Q: What does DFT-PBEsol give for the band of the symmetric N-H stretch of NH2 bonded to Si (one mode per cell) at the reacting site after the step Mo(CO)6 → Mo(CO)5* + CO on β-Si3N4(0001) with 6.0 NH2 and 6.0 NH per nm² (1.5 nm² cell) (remark: not checked against measurements; the product may have lower forms)?
A: The absolute IR intensity A per cell (E-field perpendicular to the surface) is 0.6 km/mol.

Q: What does DFT-PBEsol give for the band of the O-H stretch of OH bonded to Ge (one mode per cell) at the reacting site after the step O-H* + SiMe3(NMe2) → O-SiMe3* + HNMe2 on OH/H-terminated Ge(100)-(2×1) (one of each per dimer, all OH on the same side of the dimer row) (cell area 1.3 nm²) (remark: not checked against measurements; the product may have lower forms; rough, from few k-points)?
A: The absolute IR intensity A per cell (E ∥ surface, both directions summed) is 3.6 km/mol.

Q: What does rev-vdW-DF2 give for the band of the scissor of GeH2 bonded to two Si (one mode per cell) at the reacting site before the step Cl* + H* → HCl(g) (with both atoms from the first of two neighbouring top atoms that aren't dimerised (SiH-Cl and GeH-H); each site atom also has an outer H) on otherwise H-covered Si(001)-2×1 (2.4 nm² cell) (remark: not checked against measurements)?
A: The absolute IR intensity A per cell (E-field perpendicular to the surface) is 14 km/mol.

Task: estimate the rev-vdW-DF2 result for the band of the Si-H stretch of SiH bonded to three C (12 modes per cell) on 4H-SiC(0001), with one H on each top Si atom (1.0 nm² cell) (remark: not checked against measurements).
Answer: absolute IR intensity A per cell (E-field perpendicular to the surface) 190 km/mol

Task: estimate the DFT-PBEsol result for the band of the bend of CH bonded to two C and Hf (the 5th highest in wavenumber of 5 such; 3 modes per cell) at the reacting site before the step O-Hf(C5H5)(NMe2)2* → O-HfH(C5H5)(NMe2)* + MeN=CH2 (earlier: HfCp(NMe2)3 binds at O-H and loses NMe2 as HNMe2) on α-cristobalite SiO2(101) slab bearing 4.9 single silanols (≡Si-OH) per square nanometer of surface (cell area 1.6 nm²) (remark: not checked against measurements; rough, from few k-points).
Answer: absolute IR intensity A per cell (E ∥ surface, both directions summed) 160 km/mol

Q: What does rev-vdW-DF2 give for the band of the skeletal bend at Si bonded to two C, N and O (the lower in wavenumber of 2 such; 2 modes per cell) at the reacting site after the step O-H* + SiMe2(NMe2)2 → O-SiMe2(NMe2)* + HNMe2 on hydroxylated monoclinic HfO2(-111) with terminal and bridging OH densities of 2.3 and 2.3 nm⁻² respectively (cell area 1.3 nm²) (remark: not checked against measurements; the product may have lower forms; less sure, as it couples to atoms that were held)?
A: The absolute IR intensity A per cell (E-field perpendicular to the surface) is 1.5 km/mol.

Task: estimate the rev-vdW-DF2 result for the band of the bend of OH bonded to two Zr (the lower in wavenumber of 2 such; one mode per cell) at the reacting site before the step O-H* + MoO2Cl2 → O-MoO2Cl* + HCl on hydroxylated monoclinic ZrO2(-111), with 4.5 bridging OH per nm² (1.3 nm² cell) (remark: not checked against measurements).
Answer: absolute IR intensity A per cell (E-field perpendicular to the surface) 37 km/mol

Q: What does r2SCAN+rVV10 give for the band of the Mo-F stretch of F bonded to Mo (mixed with the bend of OH bonded to two Al; the higher in wavenumber of 2 such; one mode per cell) at the reacting site before the step O-H* + O-MoF5* → (O)2MoF4* + HF (earlier: MoF6 binds at O-H and loses F as HF) on hydroxylated α-Al2O3(0001) (15.3 bridging OH/nm²) (cell area 1.4 nm²) (remark: not checked against measurements)?
A: The absolute IR intensity A per cell (E-field perpendicular to the surface) is 43 km/mol.

Q: What does r2SCAN+rVV10 give for the band of the Si-Ge stretch of GeH3 bonded to Si (mixed with the motion of the slab's own bonds; 2 modes per cell) at the reacting site after the step Ge2H6(g) → GeH3* + GeH3* (at the two atoms of one dimer (bare Si and bare Si)) on otherwise hydrogen-passivated Si0.25Ge0.75(001)-2×1 surface (cell area 2.5 nm²) (remark: not checked against measurements; this method's intensities are noisy on Si and Ge, and weak ones by twofold or more; the product may have lower forms)?
A: The absolute IR intensity A per cell (E-field perpendicular to the surface) is 0.0 km/mol.

Q: What does DFT-PBEsol give for the band of the antisymmetric C-H stretch of CH3 bonded to N (the higher in wavenumber of 2 such; 2 modes per cell) at the reacting site after the step N-H* + Hf(NEtMe)4 → N-Hf(NEtMe)3* + HNEtMe on AlN(10-10) fully covered with Al–NH2 and N–H groups (one adsorbate per top-layer Al or N) (cell area 0.9 nm²) (remark: not checked against measurements; the product may have lower forms; rough, from few k-points)?
A: The absolute IR intensity A per cell (E ∥ surface, both directions summed) is 24 km/mol.